First-principles data

monoclinic C10H8N2S2 [P21/c], pressurized to 3 GPa / DSH / calculated lowest direct bandgap 4.630 eV
tetragonal SrCu2GeS4 [I-42m] / r2SCAN / calculated lowest direct bandgap 1.132 eV
orthorhombic Ba5SrTi4O14 [Amm2], pressurized to 1.5 GPa / PBEsol / calculated lowest direct bandgap 1.915 eV
trigonal CaSn2S3 [P-3m1] / HISS / calculated lowest direct bandgap 1.058 eV / orientationally averaged effective hole mass (harmonic average) 0.217 m_0 / isotropic shear modulus μ (Hill approximation) 35.80 GPa / Young's modulus (Voigt–Reuss–Hill average) 90.03 GPa / second-order elastic constant C11 105.1 GPa / second-order elastic constant C12 33.78 GPa
triclinic C44H34N2O6 [P-1] / r2SCANh / calculated lowest direct bandgap 1.443 eV
tetragonal Na2UO4 [I4/mmm] / SCAN / calculated lowest direct bandgap 2.498 eV
rhombohedral NaAg2AlCl6 [R3] / DD-PBE0 / calculated lowest direct bandgap 5.275 eV
orthorhombic KAgO2 [Pmmm], -1% equibiaxial strain in (001) / HSE06 / calculated lowest direct bandgap 2.907 eV / orientationally averaged effective hole mass (harmonic average) 1.663 m_0 / total energy per atom referenced to zero strain 1.490 meV per atom / mean biaxial stress (tension positive) -1.442 GPa